We ran LC-ωPBE-D3(BJ)/SMD//B3LYP-D4 on Si–N bond rupture upon HCl attack on the silicon nitride model compound Si(NH2)2F-NHSiH3 in aqueous media (microsolvated by 3 additional H2O, c(preassociated etchant) = 1 mol/L, competing associative path, not the lowest path found) (remark: this method missed its lab check; ωB97M-V's Si-N barriers are far below those from measured etch rates) and found that its Gibbs energy barrier at 25 °C (largest rise from the reactants or any minimum reached first) is 122.6 kJ/mol. When an isolated pair of neutral Ti and Lu atoms (lowest electronic state found, relative to the separate atoms) is calculated with scalar-relativistic Hartree-Fock (remark: not checked against measurements), the interaction energy (2.2 Å apart) is 1.679 eV. We ran DFT (r2SCAN) on an O atom (bonded to 3 Ga; 2.96 Å from the defect) at interstitial H (charge -1; as a hydroxyl; nearest metals Ga at 2.4 Å, Ga at 2.6 Å, Ga at 2.6 Å, Ga at 2.8 Å and Zn at 2.8 Å) in amorphous Ga-Zn oxide (Ga:Zn = 5:1) (remark: such values missed their lab check; a learned potential made the glass; it may ionize in a larger cell; metals trap two of the electrons, and in HSE06 such forms are almost never as stable as charge +1; includes a lasting rearrangement of the glass; the sign means little, as η is near 1) and found that its quadrupole coupling C_Q of ¹⁷O is -4.39 MHz and its field-gradient asymmetry η is 0.95. When the reaction Hhfac → hfac* + H* (by O-H scission, opening one of the surface's Si-O bonds; Hhfac = hexafluoroacetylacetone (enol)) on methylated a-SiO2 (SiOCH model) with 2.8 Si-CH3 and 1.4 OH per nm² (1.45 nm² supercell, gas pressure 10 Pa) is calculated with transition-state theory on r2SCAN+rVV10 (remark: this method missed its lab check on sticking probabilities; one patch of a glass that a learned potential made; the product can fall back, so it assumes a further step that takes 1 s; the slab may have a lower form; with estimated vibrations), the log10 of the net rate per site in s⁻¹, ignoring competing reactions (150 °C) is -17.2, the log10 of the net rate per site in s⁻¹, ignoring competing reactions (250 °C) is -16.7, the log10 of the net rate per site in s⁻¹, ignoring competing reactions (350 °C) is -16.4 and the log10 of the net rate per site in s⁻¹, ignoring competing reactions (450 °C) is -16.1. We ran RPBE + harmonic transition-state theory on rescaled r2SCAN geometries and vibrations on helium hopping between interstitial positions in Mo (space group No. 229) (p(He) = 1 bar, dilute-solution approximation, compound formation neglected) (remark: not checked against measurements; rough, as the barrier is comparable to kT) and found that its log10 of the permeability in atoms/(m s) (100 °C) is -59.2, its log10 of the permeability in atoms/(m s) (400 °C) is -25.6 and its log10 of the permeability in atoms/(m s) (800 °C) is -10.0. When the gas-phase dissociative electron attachment e⁻ + IrMe(CO) → Ir(CO) + CH3⁻ is calculated with CCSD(T)//ωB97X-D3(BJ) (remark: not checked against measurements), the thermochemical threshold energy at 0 K is 2.34 eV. We ran RPBE ΔSCF on r2SCAN+rVV10 geometries on a surface Ru atom (bonded to 6 Al and 4 Ru, and to C of the adsorbate; 0.2 Å above the adsorbate-free surface's top heavy atom) beside reacted CF3 (split into CF (on Ru) and 2 × F (on Al and Ru)) on pristine RuAl (110) facet (areal coverage of 1.00 per square nanometer) (remark: its lab check passed, but had no case like this; other products may be lower) and found that its core-level Ru 3d5/2 binding-energy shift (relative to the substrate's own line) is 1.17 eV. When interstitial Ga in wurtzite GaN (space group P63mc) (net spin 1 μB at charge +2 and 0 μB at charge +1) is calculated with DFT (r2SCAN), the mass-weighted displacement ΔQ between the charge states (+2/+1) is 6.51 amu^½ Å and the largest displacement of an atom between the charge states (+2/+1) is 0.68 Å. When a hydrogen–aluminum defect pair (H_i–Al_Si) in β-Si3N4 (space group No. 176) (charge -1, spin 1/2, about Cs symmetry, nucleus: Si with 4 N at 1.70 to 1.75 Å, 3.0 Å from the atom with the most spin, mean of 2 alike) is calculated with r2SCAN on HSE06 geometries (remark: this charge is never the stable one; the isotropic part lacks core polarization), the isotropic ²⁹Si hyperfine coupling a is 1.64 MHz and the axial ²⁹Si hyperfine coupling b (A∥ = a + 2b) is -0.68 MHz. We ran RPBE//rev-vdW-DF2 on COH(ads) → CO(ads) + H(ads) on the Ru(10-15) surface (remark: not checked against measurements) and found that its reaction energy (each species adsorbed separately) is -0.91 eV. We ran DFT (r2SCAN) on a Ga atom (bonded to 5 O; 2.70 Å from the defect) at interstitial H (charge -1; as a hydroxyl; nearest metals Ga at 2.3 Å, Ga at 2.6 Å, Ga at 2.7 Å, In at 2.8 Å and Ga at 3.1 Å) in amorphous In-Ga oxide (In:Ga = 1:2) (remark: not checked against measurements; a learned potential made the glass; metals trap two of the electrons, and in HSE06 such forms are almost never as stable as charge +1; includes a lasting rearrangement of the glass; without the cell's charged background, about 0.2 eV higher per unit of positive charge; with the core hole its sign may differ) and found that its initial-state Ga 1s binding-energy shift (relative to its element's mean in the defect-free film) is 0.19 eV and its initial-state Ga 1s binding-energy shift (relative to the same atom without the defect) is 0.14 eV. We ran HISS on one F atom replacing one O atom in amorphous In-Ga-Zn oxide (In:Ga:Zn atomic ratio 2:3:1) (in place of an O atom that was bonded to two Ga (1.95, 2.12 Å) and two In (2.13, 2.30 Å)) (remark: a learned potential made the glass; not checked against measurements; one site in one model) and found that its transition level below conduction band (+1/-1) is -0.34 eV. We ran harmonic transition-state theory on RPBE//rev-vdW-DF2 on the reaction Ir(CH3NC(CH3)NCH2)* → Ir* + CH3NC(CH3)NCH2* on Al/Ir-terminated IrAl(110) (remark: the barrier may be too low, as DFT didn't follow the whole path) and found that its log10 of the forward rate constant in s⁻¹ (200 °C) is 1.8, its log10 of the forward rate constant in s⁻¹ (300 °C) is 3.7, its log10 of the forward rate constant in s⁻¹ (400 °C) is 5.1 and its log10 of the backward rate constant in s⁻¹ (300 °C, per site at unit coverages) is 3.8. When the gas-phase reaction SiH2(NHtBu)2 + H2O → SiH(NHtBu)2(OH) + H2 is calculated with ωB97M(2)//PBE0-D3(BJ), the reaction enthalpy at 298 K is -100.6 kJ/mol. When an isolated Cu adatom on Cu(100) with in-surface Ge at a concentration of 1/4 ML is calculated with r2SCAN+rVV10 (remark: this method missed its lab check on metal adatoms; the added element's arrangement is assumed), the adsorption energy from the free atom (negative if bound) is -3.185 eV. When a Si atom (bonded to 3 O at 1.62 to 1.66 Å and 1 Si at 2.53 Å; 1.3 Å from the defect's centre; 2.2 Å into the amorphous SiO2 from the interface) at an O vacancy (charge 0; 2.5 Å into the amorphous SiO2 from the interface) in a stack of SiO2 on (001) silicon (model 2) is calculated with PBEsol ΔSCF on HSE06 geometries (remark: atoms' shifts narrowly missed their lab check; one small model of the interface; the frozen core made Si's shifts 12% too large in test molecules), the core-level Si 2p binding-energy shift (relative to the same atom without the defect) is -0.52 eV, the initial-state part of the Si 2p shift (relative to the same atom without the defect) is 0.00 eV and the final-state (screening) part of the Si 2p shift (relative to the same atom without the defect) is -0.52 eV. When gaseous HfCpF3 (name: (cyclopentadienyl)trifluorohafnium) is calculated with ωB97M-V without VV10//ωB97X-D3(BJ), the dipole moment is 3.57 D. We ran LAK on r2SCAN geometries on an In atom (neighbours O at 2.03, 2.10, 2.12, 2.15 and 2.21 Å; nearest metal Ga at 2.91 Å; 3.0 Å from the defect) at an O vacancy (charge +1; the missing O was bonded to 3 In and 1 Ga; nearest metals Ga at 2.2 Å, In at 2.3 Å, In at 2.4 Å, In at 2.8 Å and In at 3.0 Å) in InGaZnO4 in a low-density amorphous state at 5.53 g/cm³ (remark: not checked against measurements; a learned potential made the glass; the isotropic part lacks core polarization; this form is never the stable one in HSE06) and found that its isotropic ¹¹⁵In hyperfine coupling is -28.9 MHz, its principal ¹¹⁵In hyperfine value (smallest in size) is -28.2 MHz, its principal ¹¹⁵In hyperfine value (middle in size) is -28.7 MHz and its principal ¹¹⁵In hyperfine value (largest in size) is -29.7 MHz. When CHNH on Si-terminated NbSi2(10-12) is calculated with rev-vdW-DF2, the net Bader charge on the adsorbate is -1.48 e, the work function change on adsorption (one adsorbate per 1.53 nm²) is -0.33 eV and the highest harmonic wavenumber of the adsorbate is 3374 cm-1. When alpha′-InAg3 (space group No. 221) (no grain boundaries, completely diffuse surface scattering, orientation average) is calculated with PBEsol + a Boltzmann size-effect model (remark: not checked against measurements; its bulk resistivity comes from a calculation that missed its lab check), the thin-film resistivity at 295 K (5 nm thick) is 13.3 μΩ cm, the thin-film resistivity at 295 K (10 nm thick) is 9.43 μΩ cm, the thin-film resistivity at 295 K (20 nm thick) is 7.26 μΩ cm and the thin-film resistivity at 295 K (50 nm thick) is 5.89 μΩ cm. When the gas-phase dissociation Hf(OMe)4(PH3) → Hf(OMe)3(PH3) + OCH3 is calculated with PBE0-D3(BJ)//ωB97X-D3(BJ) (remark: not checked against measurements), the bond dissociation energy at 0 K is 4.74 eV. When Nb on Ni's site at the antiphase boundary on (110) in NiAl (space group Pm-3m) (with a shift of 1/2[1-11], after sliding sideways from the ideal structure) is calculated with DFT (r2SCAN) (remark: not checked against measurements), the segregation energy (on the site nearest the fault plane, negative if bound) is -0.594 eV. When the conversion of adsorbed CH3C and adsorbed oxygen into adsorbed CH2C and adsorbed OH on Co(0001) is calculated with harmonic transition-state theory on RPBE//rev-vdW-DF2, the log10 of the forward rate constant in s⁻¹ (200 °C, per site at unit coverages) is -1.1, the log10 of the forward rate constant in s⁻¹ (300 °C, per site at unit coverages) is 1.3, the log10 of the forward rate constant in s⁻¹ (400 °C, per site at unit coverages) is 3.0 and the log10 of the backward rate constant in s⁻¹ (300 °C, per site at unit coverages) is 6.7. We ran DD-PBE0 on HSE06 geometries on a vacancy–titanium defect pair (V_O–Ti_Hf) in baddeleyite-type HfO2 (charge -1, spin 1/2, on the O site with 3 Hf at a mean 2.08 Å, about C1 symmetry, nucleus: Ti with 6 O at 2.04 to 2.41 Å, part of the defect and with the most spin) and found that its net spin on the atom (in its Voronoi cell) is 1.043 electrons.